DFT results

## LiNbWO6 (space group P-421m), (100) surface, 9.4 Å film
hybrid DFT (HSE06) results
theoretical band gap: 4.43 eV

## trigonal Mo3VSeTe7 (space group P3m1, no. 156), Sb substitutional on Te (Sb_Te) (site 6 of 7), 1 out of 21
r2SCAN+rVV10 results
substitution energy: 1.18 eV

## HfTiTaPd (space group P4mm)
MACE-MPA-0 (machine-learned potential) results
bulk modulus: 153 GPa

## tetragonal Nb2Cu (101) (space group I4/mcm, no. 140), 7.6 Å thin film
hybrid DFT (HSE06) results
work function: 4.01 eV

## trigonal NaBa3Ru2O9 (space group P-3m1, no. 164)
PBEsol+DMFT results
largest lasting moment of a d shell in the paramagnet: 1.440 μB
largest instantaneous moment of a d shell: 2.128 μB

## orthorhombic YSI (space group Pmmn, no. 59), atomically thin sheet, number of layers: 1
HSE06+D3 results
remark: doubtful
electron effective mass: 0.54 electron masses

## ScZnIn (space group P-62m), (10-10) surface, 6.6 Å film
DFT (r2SCAN) results
density of states within about 0.2 eV of the Fermi level: 0.856 states/eV per atom

## monoclinic LaRh2NiB (space group P2/m, no. 10), Co substitutional on Ni (Co_Ni), 1 out of 6
WC results
density of states within about 0.4 eV of the Fermi level: 0.268 states/eV per atom

## monoclinic ordered Hf0.5Zr0.5TaSe4 (space group C2/m, no. 12)
r2SCAN+D3(BJ) results
volume: 23.5 Å³ per atom

## rhombohedral V2Mo2Al3 (space group R-3m, no. 166)
DFT-LDA results
density of states within about 0.4 eV of the Fermi level: 0.643 states/eV per atom

## RuCo2Cu2Al5 (space group Amm2)
HSE12s results
theoretical band gap: 0.00 eV

## cubic BaBi3 (111) (space group Pm-3m, no. 221), 8.8 Å thin film
DFT (r2SCAN) results
remark: doubtful
density of states within about 0.2 eV of the Fermi level: 0.574 states/eV per atom

## Co3Pd, (0001)-oriented film, thickness t ≈ 8 Å
hybrid DFT (HSE06) results
density of states within about 0.2 eV of the Fermi level: 0.291 states/eV per atom
spin polarisation near the Fermi level: -20.25 %
largest spin moment on one atom: 2.278 μB

## Ta2W3S5Se5 (space group Cm), neutral S vacancy (site 2 of 5), 30-atom cell
optB88-vdW results
density of states within about 0.4 eV of the Fermi level: 0.334 states/eV per atom

## RbMnCl3 (space group Pm-3m), neutral Mn vacancy, 40-atom cell, from the pure elements
DFT (PBEsol) results
formation energy: 1.50 eV

## orthorhombic Ni5Si2 (space group Cccm, no. 66), neutral Ni vacancy (V_Ni) (12-fold site), Si-rich case, periodic cell with 28 atoms
hybrid DFT (HSE06) results
remark: doubtful: it includes the strain energy of another functional's geometry
formation energy: 0.56 eV

## RuNi6Zn (space group P4/mmm)
DFT (r2SCAN) results
theoretical band gap: 0.00 eV

## trigonal MgLaNi2Ga2 (space group P-3m1, no. 164), neutral Mg-on-Ni antisite defect (Mg_Ni), 24-atom supercell
optPBE-vdW results
density of states within about 0.4 eV of the Fermi level: 0.626 states/eV per atom

## orthorhombic TaW3Mo4 (space group Pmmm, no. 47), vanadium substitutional on W (site 2 of 2), 1 out of 12
DFT (r2SCAN) results
density of states within about 0.4 eV of the Fermi level: 0.447 states/eV per atom

## monoclinic Nb3WV2C6 (space group Pm, no. 6), neutral vanadium vacancy (Vac_V) (site 1 of 2), supercell size: 24 atoms, reference: pure elements
DFT (PBEsol) results
formation energy: 4.74 eV

## MnF2 (space group Pbcn), neutral H interstitial, 24-atom cell, F-rich
hybrid DFT (HSE06) results
formation energy: 2.46 eV

## Ga8As7Sb (space group P3m1), Al substituting for Ga (site 8 of 8), 12.5% Al
r2SCAN+D4 results
theoretical gap between filled and empty levels: 0.194 eV

## tetragonal Sc3TiIr4 (110) (space group P4/mmm, no. 123), 6.6 Å thin film
r2SCAN+SOC results
remark: doubtful
density of states within about 0.2 eV of the Fermi level: 0.663 states/eV per atom

## monoclinic Zr3TaPt2Ge4 (space group Cm, no. 8)
DFT (r2SCAN) results
formation energy: -0.77 eV per atom